Computed values

formula & space group & case & method & result & measured \\
\hline
Hg₃Zn₃Se₅Te & P3m1 & - & SevenNet-l3i5 (machine-learned potential) & elastic modulus C44 13.37 GPa; Poisson's ratio νH in the Hill approximation 0.349; vL (polycrystal) 3.175 km s⁻¹; transverse sound velocity vt of the polycrystalline aggregate 1.528 km s⁻¹; θD from elastic constants 168.2 K & - \\
Fe₃Ni₂ & R-3m & - & MACE-MPA-0 (machine-learned potential) & bulk modulus 156 GPa & Fe0.60Ni0.40 (alloy, Fm-3m): bulk modulus = 129 GPa (paramagnetic-state modulus) \\
Ti₃MnPd₄ & P4/mmm & (001) plane strained biaxially by -2.4%, remaining dimensions unchanged & PBEsol & average DOS within approximately ±0.2 eV of the Fermi level 0.604 states/eV per atom; energy relative to the unstrained structure 22.41 meV atom⁻¹; half-trace of the in-plane stress tensor (compression negative) -10.80 GPa & - \\
ZrHfCu & P4/nmm & - & optB86b-vdW & average DOS within approximately ±0.2 eV of the Fermi level 0.614 states/eV per atom & - \\
GeSn3S6Te2 & P3m1 & +3.38% shear strain between [11-20] and [1-100] & rev-vdW-DF2 & calculated band gap 0.0 eV & - \\
HfSiO₄ & Cmmm & (010) plane strained biaxially by +2.4%, remaining dimensions unchanged & AM05 & calculated band gap 1.7 eV & unstrained HfSiO4 (amorphous): band gap = 6.0 eV \\
TiSi & Cmmm & uniaxially strained by +1.5% along [001] & r²SCAN & volume per atom 14 A^3/atom & - \\
Pd₉CuSn₂ & P4/mmm & under uniaxial strain of +2% in the [110] direction, other dimensions fixed & r²SCAN & average DOS within approximately ±0.4 eV of the Fermi level 0.757 states/eV per atom; energy relative to the unstrained structure 4.075 meV atom⁻¹; axial stress under uniaxial loading (tensile positive) 4.216 GPa & - \\